- Ag₂Al₃Ni in P4/mmm, in the unit cell of Rh₂NiAl₃: r2SCAN ρ_ab (phonon-limited, 300 K) 5.103 micro-ohm cm, c-axis ρ_e-ph at 300 K 5.720 micro-ohm cm, electron-phonon mass enhancement parameter λ 0.213, electron mean free path at 300 K 30.22 nm
- NScZr in P6̄m2: r2SCAN ρ_ab (phonon-limited, 300 K) 33.61 micro-ohm cm, c-axis ρ_e-ph at 300 K 138.0 micro-ohm cm, electron-phonon mass enhancement parameter λ 0.298, electron mean free path at 300 K 10.56 nm
- MgCoB in P4/nmm: r2SCAN ρ_ab (phonon-limited, 300 K) 11.28 micro-ohm cm, c-axis ρ_e-ph at 300 K 31.47 micro-ohm cm, electron-phonon mass enhancement parameter λ 0.224, electron mean free path at 300 K 14.14 nm
- CuSiSr in P4/nmm, in the unit cell of SrIrSi: PBEsol ρ_ab (phonon-limited, 300 K) 34.64 micro-ohm cm, c-axis ρ_e-ph at 300 K 79.25 micro-ohm cm, electron-phonon mass enhancement parameter λ 0.498, electron mean free path at 300 K 4.844 nm